First-principles data

Within DFT (r2SCAN), CuTi4Al5 in P4/mmm is found to have a density of states within about 0.2 eV of the Fermi energy of 0.653 states/eV per atom, a modulus of rigidity (Hill average) of 77.61 GPa, a VRH-averaged elastic modulus E of 192.4 GPa, a single-crystal elastic constant C11 of 217.0 GPa, a single-crystal elastic constant C12 of 61.77 GPa and a single-crystal elastic constant C13 of 94.87 GPa.

Within DFT (r2SCAN), Mn₅Ir in Amm2, No. 38 is found to have a density of states within about 0.2 eV of the Fermi energy of 1.130 states/eV per atom.

MoMn₃Se₄ in P4̄3m, No. 215 was studied in DFT-PBEsol (remark: doubtful), where its density of states within about 0.2 eV of the Fermi energy equals 0.735 states/eV per atom, its DOS spin polarization near EF equals 46.38 % and its maximum site-projected spin moment equals 3.203 μ_B.

Within DFT-PBEsol, Ga₃Al₂N₄Sb in Cm, No. 8 (under biaxial strain of +3% in the (001) plane, other dimensions fixed) is found to have a density of states within about 0.2 eV of the Fermi energy of 0.198 states/eV per atom and a mean biaxial stress (tension positive) of 7.822 GPa.

Within optPBE-vdW, Y₂Ni₄AlGe₃ in P4̄m2, No. 115 (uniaxial [100] strain of +3%) is found to have a density of states within about 0.2 eV of the Fermi energy of 0.605 states/eV per atom.

FeMg₆Ge₂ in P6̄2m, No. 189 was studied in r2SCAN+SOC, where its density of states within about 0.2 eV of the Fermi energy equals 0.435 states/eV per atom, its maximum site-projected spin moment equals 2.540 μ_B and its largest absolute orbital contribution to an atom's magnetic moment equals 0.088 μ_B.

Within hybrid DFT (HSE06), InAl₃Se₂Te₄ in Imm2, No. 44 (lattice fixed to that of InSb₃Se₂Te₄) (remark: doubtful: a control may not isolate what it is meant to, or may not be quite as described) is found to have a density of states within about 0.2 eV of the Fermi energy of 0.357 states/eV per atom.

Within r2SCAN-L, Hf₂ZrCo in Cmc2₁, No. 36 (uniaxial [100] strain of -0.8%) is found to have a density of states within about 0.2 eV of the Fermi energy of 1.239 states/eV per atom.

Within DFT-PBEsol, CuMg3O4 in R-3m is found to have a density of states within about 0.2 eV of the Fermi energy of 0.512 states/eV per atom, a DOS spin polarization near EF of -99.99 % and a maximum site-projected spin moment of 0.629 μ_B.

Within hybrid DFT (HSE06), Hf₅Fe₄Au in P4/mmm, No. 123 is found to have a density of states within about 0.2 eV of the Fermi energy of 0.266 states/eV per atom.

Within DFT-PBEsol, Ni₄IrPdGe₂ in P4̄m2, No. 115 is found to have a density of states within about 0.2 eV of the Fermi energy of 1.012 states/eV per atom.

Within DFT (LDA), Mg3Ni3P4 in P-43m is found to have a density of states within about 0.2 eV of the Fermi energy of 0.376 states/eV per atom.

Within DFT-PBEsol, Ti₂Nb₂MoNi in P4mm, No. 99 (+1.5% (110) biaxial strain) is found to have a density of states within about 0.2 eV of the Fermi energy of 1.040 states/eV per atom, an energy difference ΔE with respect to the unstrained lattice of 3.247 meV per atom and a mean biaxial stress (tension positive) of 2.387 GPa.

Within revTPSS, Fe₃Pt₂Pd₃ in P4̄m2, No. 115 is found to have a density of states within about 0.2 eV of the Fermi energy of 0.820 states/eV per atom, a DOS spin polarization near EF of -55.10 % and a maximum site-projected spin moment of 3.121 μ_B.

Within WC+SOC, NbTa2Ge2Si4 in Fmm2 is found to have a density of states within about 0.2 eV of the Fermi energy of 0.299 states/eV per atom.

Y₂Al₃Si₂ in C2/m, No. 12 (-3.6% (100) biaxial strain) was studied in r2SCAN+SOC, where its density of states within about 0.2 eV of the Fermi energy equals 0.279 states/eV per atom.

Within DFT-PBEsol, Sn₆CuTe₂ in P6̄2m, No. 189 is found to have a density of states within about 0.2 eV of the Fermi energy of 0.483 states/eV per atom.

Within DFT-PBEsol, MgAlBr₆ in Fm3̄m, No. 225 is found to have a density of states within about 0.2 eV of the Fermi energy of 0.721 states/eV per atom.

chromium(II) oxide (CrO) in P6̄2m, No. 189 was studied in DFT (LDA) (remark: not the ground state), where its density of states within about 0.2 eV of the Fermi energy equals 1.057 states/eV per atom, its DOS spin polarization near EF equals 86.25 % and its maximum site-projected spin moment equals 2.195 μ_B.

Within PBEsol+SOC, Fe3CoMnNi in P4mm (-1.6% biaxial strain in the (001) plane) is found to have a density of states within about 0.2 eV of the Fermi energy of 1.366 states/eV per atom, a maximum site-projected spin moment of 2.686 μ_B and a largest absolute orbital contribution to an atom's magnetic moment of 0.068 μ_B.

In₂BSbAs₂ in Imm2, No. 44 (uniaxial [100] strain of +1%) was studied in r2SCAN+rVV10, where its density of states within about 0.2 eV of the Fermi energy equals 0.109 states/eV per atom.

Sc2ZrAs3 in I4/mmm was studied in DFT (r2SCAN), where its density of states within about 0.2 eV of the Fermi energy equals 0.281 states/eV per atom.

V₂GaC in P6₃/mmc, No. 194 (-1% (0001) biaxial strain) was studied in rev-vdW-DF2, where its density of states within about 0.2 eV of the Fermi energy equals 0.585 states/eV per atom.

Within r2SCAN+SOC, Cu₂ZnGaTe₄ in I4̄, No. 82 is found to have a density of states within about 0.2 eV of the Fermi energy of 0.432 states/eV per atom.